Calculated properties

[r2SCAN] rhombohedral Co₅In₂Ni (space group R3m), -1% (10-10) biaxial strain: density of states within about 0.2 eV of the Fermi level = 0.757 states/eV per atom, spin polarisation near the Fermi level = -56.01 %, largest spin moment on one atom = 2.141 μB, energy relative to the unstrained cell = 0.489 meV/atom, mean in-plane stress, positive in tension = -1.045 GPa
[HISS] tetragonal YRuPO (space group P4/nmm), -1% (001) biaxial strain: density of states within about 0.2 eV of the Fermi level = 0.166 states/eV per atom
[r2SCAN] PdAuSn4 (space group P4/mmm): density of states within about 0.2 eV of the Fermi level = 0.373 states/eV per atom
[PBEsol] monoclinic V₃Te₄ (space group C2/m): density of states within about 0.2 eV of the Fermi level = 0.755 states/eV per atom, spin polarisation near the Fermi level = 10.50 %, largest spin moment on one atom = 1.680 μB
[SOGGA] Mo3As (space group Pm-3n), on the lattice of Cr3As: density of states within about 0.2 eV of the Fermi level = 0.454 states/eV per atom
[LDA] tetragonal CaRuFeP₂ (space group I-4m2): density of states within about 0.2 eV of the Fermi level = 0.374 states/eV per atom
[PBEsol] BaPtBiO6 (space group P312): density of states within about 0.2 eV of the Fermi level = 0.815 states/eV per atom
[r2SCAN] rhombohedral Cu (space group R-3m): density of states within about 0.2 eV of the Fermi level = 0.294 states/eV per atom, mean Fermi velocity = 10.54 10⁵ m/s
[MS-PBEl] tetragonal Fe₂PtAlC (space group P4/mmm) (remark: doubtful: the cell isn't fully relaxed): density of states within about 0.2 eV of the Fermi level = 0.638 states/eV per atom, spin polarisation near the Fermi level = -23.99 %, largest spin moment on one atom = 1.802 μB
[r2SCAN] β-MoB (space group Cmcm), +1% biaxial strain in the (100) plane, other dimensions held: density of states within about 0.2 eV of the Fermi level = 0.440 states/eV per atom, mean Fermi velocity = 5.843 10⁵ m/s, energy relative to the unstrained cell = 4.862 meV/atom, mean in-plane stress, positive in tension = 7.361 GPa
[r2SCAN-L] orthorhombic Ca₄RhSn₃ (space group Pmm2): density of states within about 0.2 eV of the Fermi level = 0.537 states/eV per atom
[PBEsol] tetragonal V₂MoAl (space group P4₂/mmc), uniaxial strain ∥ [110]: -1%: density of states within about 0.2 eV of the Fermi level = 1.359 states/eV per atom, energy relative to the unstrained cell = 0.295 meV/atom, uniaxial stress, positive in tension = -1.226 GPa
[LDA] TaRhCoPt (space group Pmmm), -0.5% uniaxial strain along [001]: density of states within about 0.2 eV of the Fermi level = 0.731 states/eV per atom, mean Fermi velocity = 2.918 10⁵ m/s, spin polarisation near the Fermi level = -1.36 %, largest spin moment on one atom = 0.231 μB, energy relative to the unstrained cell = 0.356 meV/atom, uniaxial stress, positive in tension = -1.572 GPa
[r2SCAN] trigonal Ru₄RhNi (space group P3m1): density of states within about 0.2 eV of the Fermi level = 0.986 states/eV per atom
[HSE06] tetragonal Fe₃Pt₄Si (space group I4/mmm): density of states within about 0.2 eV of the Fermi level = 0.224 states/eV per atom, spin polarisation near the Fermi level = -16.28 %, largest spin moment on one atom = 3.504 μB
[OFR2] orthorhombic Sr₂Cu₂CdGe₃ (space group Amm2): density of states within about 0.2 eV of the Fermi level = 0.492 states/eV per atom
[r2SCAN] rhombohedral CaRuPb₂O₆ (space group R-3), uniaxial strain ∥ [1-100]: +4.5%, transverse dimensions constant: density of states within about 0.2 eV of the Fermi level = 0.216 states/eV per atom, spin polarisation near the Fermi level = 99.38 %, largest spin moment on one atom = 1.335 μB, uniaxial stress, positive in tension = 6.032 GPa
[r2SCAN+D3(BJ)] orthorhombic In₂B₃N₄As (space group Imm2), +3% (001) biaxial strain (remark: doubtful: the k-mesh, or the interpolation on it, may be too coarse): density of states within about 0.2 eV of the Fermi level = 0.221 states/eV per atom
[PBEsol] tetragonal AgIn₃Sb₃ (space group I4mm): density of states within about 0.2 eV of the Fermi level = 0.484 states/eV per atom
[vdW-DF-C09] monoclinic HfTaSe₄ (space group C2/m): density of states within about 0.2 eV of the Fermi level = 0.372 states/eV per atom
[r2SCAN] tetragonal Mn₂C (space group I4/mcm), at the lattice parameters of Mn₂B: density of states within about 0.2 eV of the Fermi level = 0.823 states/eV per atom, spin polarisation near the Fermi level = 42.27 %, largest spin moment on one atom = 2.078 μB
[rev-vdW-DF2] trigonal MoReS₃Se (space group P3m1), under an applied pressure of 6 GPa (remark: doubtful: the average over energy may be far from the value at the Fermi level itself, and can even change the other way): density of states within about 0.2 eV of the Fermi level = 0.566 states/eV per atom
[PBEsol] tetragonal Ni₄FeGa₅ (space group P4/mmm): density of states within about 0.2 eV of the Fermi level = 0.487 states/eV per atom
[LDA] Co7Ni3 (space group C2/m): density of states within about 0.2 eV of the Fermi level = 1.114 states/eV per atom, spin polarisation near the Fermi level = -68.48 %, largest spin moment on one atom = 1.606 μB
[PBEsol] rhombohedral LaMoN₂ (space group R-3m), at the lattice parameters of InMoN₂: density of states within about 0.2 eV of the Fermi level = 0.528 states/eV per atom, mean Fermi velocity = 4.972 10⁵ m/s
[PBEsol] monoclinic MnFe₆ (space group C2/m), uniaxial strain ∥ [010]: +2% (remark: not the ground state; doubtful): density of states within about 0.2 eV of the Fermi level = 1.605 states/eV per atom, spin polarisation near the Fermi level = -6.74 %, largest spin moment on one atom = 0.877 μB, energy relative to the unstrained cell = 6.685 meV/atom, uniaxial stress, positive in tension = 7.790 GPa
[PBEsol] orthorhombic PdCuAsSeS (space group Cmc2₁): density of states within about 0.2 eV of the Fermi level = 0.346 states/eV per atom
[HSE06] orthorhombic AuPd₃ (space group Cmmm), under an applied pressure of 3 GPa: density of states within about 0.2 eV of the Fermi level = 0.972 states/eV per atom, mean Fermi velocity = 3.649 10⁵ m/s
[LDA] rhombohedral PtRu (space group R-3m): density of states within about 0.2 eV of the Fermi level = 1.425 states/eV per atom, mean Fermi velocity = 4.332 10⁵ m/s
[PBEsol] quaternary Heusler CrFeCoGe: density of states within about 0.2 eV of the Fermi level = 0.737 states/eV per atom, mean Fermi velocity = 1.390 10⁵ m/s, spin polarisation near the Fermi level = 98.37 %, shear modulus (Hill average) = 67.15 GPa, Young's modulus (Hill average) = 184.4 GPa, elastic constant C11 = 269.9 GPa
[LDA+SOC] tetragonal Sc₅Zn₄Al (space group P4/mmm): density of states within about 0.2 eV of the Fermi level = 0.872 states/eV per atom
[SCAN+rVV10] rhombohedral Zr₂V₂C₃ (space group R3m): density of states within about 0.2 eV of the Fermi level = 0.470 states/eV per atom